{"compound": "InAlPAs", "space_group": "Pmn21", "system": "(100) surface, 4.1 Å film", "method": "DFT-r2SCAN", "conduction band minimum below the vacuum level [eV]": 3.63}
{"compound": "RhNbSe₂Te₂", "space_group": "Pm, #6", "system": "freestanding sheet, 1-layer-thick film", "method": "HSE06+D3(BJ)", "remark": "doubtful", "conduction band minimum below the vacuum level [eV]": 4.94}